DFT results

- a-InGaZnO4, In atom (bonded to 5 O; 1.82 Å from the defect) at an O vacancy (charge 0; the missing O was bonded to 3 In; nearest metals In at 1.7 Å, In at 1.8 Å, In at 2.1 Å, Zn at 3.1 Å and In at 3.2 Å): LAK on r²SCAN geometries (remark: such values missed their lab check, which had only other elements; a learned potential made the glass) quadrupole coupling C_Q of ¹¹⁵In -133 MHz
- amorphous indium gallium zinc oxide with an atomic ratio of In:Ga:Zn = 1:3:2, In atom (bonded to 6 O; 3.24 Å from the defect) at interstitial H (charge +1; as a hydroxyl; nearest metals Ga at 2.4 Å, Ga at 2.5 Å, Ga at 2.5 Å, Ga at 2.7 Å and In at 3.2 Å): LAK on r²SCAN geometries (remark: such values missed their lab check, which had only other elements; a learned potential made the glass) quadrupole coupling C_Q of ¹¹⁵In -296 MHz
- amorphous indium gallium zinc oxide with an atomic ratio of In:Ga:Zn = 2:1:3, In atom (bonded to 5 O at 2.05 to 2.21 Å), no defects, quench #1: LAK on r²SCAN geometries (remark: such values missed their lab check, which had only other elements; a learned potential made the glass; the sign means little, as η is near 1) quadrupole coupling C_Q of ¹¹⁵In 276 MHz
- amorphous indium gallium zinc oxide with an atomic ratio of In:Ga:Zn = 3:1:1, In atom (bonded to 5 O at 2.07 to 2.32 Å), no defects, quench #4: LAK on r²SCAN geometries (remark: such values missed their lab check, which had only other elements; a learned potential made the glass; the sign means little, as η is near 1) quadrupole coupling C_Q of ¹¹⁵In 197 MHz
- a-InZnO (In:Zn = 1:2), In atom (bonded to 5 O at 2.10 to 2.30 Å), no defects, quench #1: HSE06 on r²SCAN geometries (remark: such values missed their lab check, which had only other elements; a learned potential made the glass) quadrupole coupling C_Q of ¹¹⁵In -264 MHz
- amorphous indium gallium zinc oxide with an atomic ratio of In:Ga:Zn = 2:2:1, In atom (bonded to 5 O at 2.11 to 2.30 Å), no defects, quench #8: r2SCAN (remark: such values missed their lab check, which had only other elements; a learned potential made the glass) quadrupole coupling C_Q of ¹¹⁵In 263 MHz, field-gradient asymmetry η 0.78
- a-InGaO (In:Ga = 2:1), In atom (bonded to 6 O at 2.05 to 2.45 Å), no defects, quench #2: LAK on r²SCAN geometries (remark: such values missed their lab check, which had only other elements; a learned potential made the glass) quadrupole coupling C_Q of ¹¹⁵In 325 MHz
- amorphous indium gallium zinc oxide with an atomic ratio of In:Ga:Zn = 2:1:2, In atom (bonded to 6 O; to 5 O without the defect; 3.49 Å from the defect) at an O vacancy (charge 0; the missing O was bonded to 2 Ga and 1 Zn; nearest metals Ga at 1.4 Å, Ga at 1.7 Å, Zn at 2.0 Å, Zn at 3.0 Å and In at 3.2 Å): r2SCAN (remark: such values missed their lab check, which had only other elements; a learned potential made the glass) quadrupole coupling C_Q of ¹¹⁵In -144 MHz, field-gradient asymmetry η 0.70
- amorphous indium gallium zinc oxide with an atomic ratio of In:Ga:Zn = 5:1:6, In atom (bonded to 4 O at 2.03 to 2.08 Å), no defects, quench #1: LAK on r²SCAN geometries (remark: such values missed their lab check, which had only other elements; a learned potential made the glass) quadrupole coupling C_Q of ¹¹⁵In 288 MHz
- amorphous In-Zn oxide (In:Zn = 5:1), In atom (bonded to 6 O at 2.10 to 2.50 Å), defect-free, quenched sample 1: HSE06 on r²SCAN geometries (remark: such values missed their lab check, which had only other elements; a learned potential made the glass) quadrupole coupling C_Q of ¹¹⁵In 147 MHz
- a-In2O3, In atom (bonded to 5 O; 3.51 Å from the defect) at an O vacancy holding one H (charge +1; as H on metal; the missing O was bonded to 4 In; nearest metals In at 2.0 Å, In at 2.1 Å, In at 2.4 Å, In at 2.4 Å and In at 3.7 Å): r2SCAN (remark: such values missed their lab check, which had only other elements; a learned potential made the glass) quadrupole coupling C_Q of ¹¹⁵In 272 MHz, field-gradient asymmetry η 0.86
- amorphous indium gallium zinc oxide with an atomic ratio of In:Ga:Zn = 10:1:1, In atom (bonded to 7 O; to 6 O without the defect; 3.84 Å from the defect) at an O vacancy holding one H (charge +1; as H on metal; the missing O was bonded to 3 In; nearest metals In at 2.1 Å, In at 2.2 Å, In at 2.3 Å, In at 3.5 Å and In at 3.8 Å): LAK on r²SCAN geometries (remark: such values missed their lab check, which had only other elements; a learned potential made the glass; the sign means little, as η is near 1) quadrupole coupling C_Q of ¹¹⁵In 134 MHz